First-principles data

r2SCAN run on gallium vacancy near the interface of Si₃N₄ with the two polar faces of Al₀.₂₅Ga₀.₇₅N, 3.9 Å into Al₀.₂₅Ga₀.₇₅N from interface 2, N-polarity (000-1) face of Al₀.₂₅Ga₀.₇₅N touching Si₃N₄, 4 bonds to N (remark: one site in one model; shallow levels aren't counted; a nearby site is lower; a lower state of another sort isn't counted; the defect moves or rebonds away from this site) finished: stable defect charge at EF − EV = 0, with EV that of Al₀.₂₅Ga₀.₇₅N = 3 e, favored charge state under n-type-limit conditions, EF = EC of Al₀.₂₅Ga₀.₇₅N = -3 e